Computed values

We ran DFT (r2SCAN) on Pb₂SeTe [R-3m] and found that its energy relative to the P4/mmm ordering is -27.43 meV/atom. We ran PET-OMat-S (machine-learned potential) on NiFe₂Hf₃ [I4/mmm] (I4/mmm chemical order, 56% hetero-pairs) and found that its energy relative to the P4/mmm ordering is 4.327 meV/atom. When CrPd9Au2 [I4/mmm] (I4/mmm order with 56% unlike pairs) is calculated with MACE-MPA-0 (machine-learned potential), the energy relative to the P4/mmm ordering is 1.305 meV/atom. When AgZrHf [I4mm] is calculated with RPA@r2SCAN, the energy relative to the P4/mmm ordering is -1.565 meV/atom.